DFT results

compound	symmetry	case	functional	remark	result
monoclinic HgAu<sub>2</sub>SiS<sub>3</sub>Se	No. 8	-	SevenNet-0 (machine-learned potential)	doubtful: it relaxed to a cell whose proportions differ from the given one's by over 8%	volume 24.7 Å³/atom
Zr2VC3	Immm	-	HISS	-	density of states within about 0.2 eV of the Fermi level 0.248 states/eV per atom
tetragonal Pt<sub>2</sub>Mn<sub>3</sub>	No. 123	uniaxially strained by -2% along [100]	DFT (r2SCAN)	not the ground state; doubtful	lowest optical phonon at the zone centre (negative if imaginary) 50.44 cm⁻¹
rhombohedral Ra<sub>4</sub>SbP<sub>3</sub>H<sub>4</sub>	No. 160	-	DFT-PBEsol	doubtful	mean electronic relative permittivity 7.593; long-wavelength refractive index (mean over directions) 2.756
orthorhombic AgPtY	No. 63	-	optB88-vdW	-	formation energy -0.91 eV/atom
Pb7Sn3	C2/m	-	hybrid DFT (HSE06)	-	density of states within about 0.2 eV of the Fermi level 0.450 states/eV per atom
chalcopyrite zinc silicon nitride	-	under 5 GPa	DFT (r2SCAN)	-	lattice constant a 4.412 Å; lattice constant c 8.241 Å; density 5.031 g/cm³; mean distance to the nearest neighbour 1.808 Å; shortest distance from N to its first shell of neighbours 1.736 Å; longest distance from N to its first shell of neighbours 1.736 Å
rhombohedral NbLi<sub>2</sub>AsO<sub>6</sub>	No. 148	-	DFT-PBEsol	-	hole mass (harmonic mean over directions) 2.003 m_e; shear modulus (Hill average) 121.5 GPa; Young's modulus (Hill average) 292.0 GPa; elastic constant C11 315.4 GPa; elastic constant C12 57.37 GPa